First-principles data

When gaseous BCl2(NCO) (name: dichloro(isocyanato)borane) is calculated with ωB97M-V//ωB97X-D3(BJ) (remark: not checked against measurements), the vertical ionization energy is 11.56 eV, the adiabatic ionization energy is 11.21 eV, the adiabatic electron affinity is 0.44 eV and the anion vertical detachment energy is 1.57 eV.

We ran r2SCAN-D4//ωB97X-D3(BJ) on gaseous Sn(OtBu)2 (name: bis(tert-butoxo)tin) (remark: not checked against measurements) and found that its vertical ionization energy is 8.31 eV, its adiabatic ionization energy is 8.20 eV, its vertical electron affinity is 0.47 eV, its adiabatic electron affinity is 0.78 eV and its anion vertical detachment energy is 1.04 eV.

When gaseous In(vinyl) (name: vinylindium) is calculated with r2SCAN-D4//ωB97X-D3(BJ) (remark: not checked against measurements), the vertical ionization energy is 7.57 eV, the adiabatic ionization energy is 7.35 eV, the vertical electron affinity is 0.30 eV, the adiabatic electron affinity is 0.41 eV and the anion vertical detachment energy is 0.41 eV.

We ran r2SCAN-D4//ωB97X-D3(BJ) on gaseous SiH(NSi2H6) (name: (disilylamido)hydridosilicon) (remark: not checked against measurements) and found that its vertical ionization energy is 8.48 eV, its adiabatic ionization energy is 7.90 eV, its vertical electron affinity is 0.73 eV, its adiabatic electron affinity is 1.05 eV and its anion vertical detachment energy is 1.31 eV.

We ran ωB97M-V//ωB97X-D3(BJ) on gaseous Zn(OiPr) (name: isopropoxozinc) (remark: not checked against measurements) and found that its vertical ionization energy is 8.23 eV, its vertical electron affinity is 1.46 eV, its adiabatic electron affinity is 1.73 eV and its anion vertical detachment energy is 2.00 eV.

We ran B2GP-PLYP-D3(BJ)//ωB97X-D3(BJ) on gaseous GaCl3(thf) (name: trichloro(tetrahydrofuran)gallium) (remark: not checked against measurements) and found that its vertical ionization energy is 10.74 eV, its adiabatic ionization energy is 9.96 eV, its adiabatic electron affinity (the anion is in loosely held pieces) is 0.91 eV and its anion vertical detachment energy (the anion is in loosely held pieces) is 3.43 eV.

When gaseous TeBr2 (name: tellurium dibromide) is calculated with CCSD(T)//ωB97X-D3(BJ) (remark: not checked against measurements), the vertical ionization energy is 8.57 eV, the adiabatic ionization energy is 8.58 eV, the vertical electron affinity is 1.03 eV, the adiabatic electron affinity is 2.68 eV and the anion vertical detachment energy is 3.64 eV.

We ran ωB97M-V//ωB97X-D3(BJ) on gaseous CH2FI (name: fluoroiodomethane) and found that its vertical ionization energy is 9.75 eV and its adiabatic ionization energy is 9.65 eV.

When gaseous Ni(EtCp) (name: (ethylcyclopentadienyl)nickel) is calculated with r2SCAN-D4//ωB97X-D3(BJ), the vertical ionization energy is 6.32 eV.

We ran B2GP-PLYP-D3(BJ)//ωB97X-D3(BJ) on gaseous Si(SiH3)2 (name: bis(silyl)silicon) and found that its vertical ionization energy is 8.52 eV and its adiabatic ionization energy is 7.71 eV.

When gaseous SnMe2(SiH3) (name: dimethyl(silyl)tin) is calculated with B2GP-PLYP-D3(BJ)//ωB97X-D3(BJ) (remark: not checked against measurements), the vertical ionization energy is 7.20 eV, the adiabatic ionization energy is 6.38 eV, the vertical electron affinity is 1.15 eV, the adiabatic electron affinity is 1.88 eV and the anion vertical detachment energy is 2.38 eV.

When gaseous IrOF2 (name: difluorooxoiridium) is calculated with r2SCAN-D4//ωB97X-D3(BJ) (remark: not checked against measurements), the vertical ionization energy is 10.44 eV, the adiabatic ionization energy is 10.30 eV, the vertical electron affinity is 1.83 eV and the adiabatic electron affinity is 2.81 eV.